First-principles data

Q: What does r²SCAN shifted to the HSE06 gap give for orthorhombic Rb2SnO3 (space group Cmcm)?
A: The refractive index n along [100] at λ = 589 nm is 1.76, the refractive index along the b axis at 589 nm is 1.76 and the refractive index for 589 nm light polarised parallel to the c-axis is 1.78.

Task: estimate the r²SCAN shifted to the HSE06 gap result for monoclinic RbNb2PS10 (space group Pc).
Answer: RI (589 nm, ⊥ bc plane) 2.36, refractive index along the b axis at 589 nm 2.47 and refractive index for 589 nm light polarised parallel to the c-axis 2.72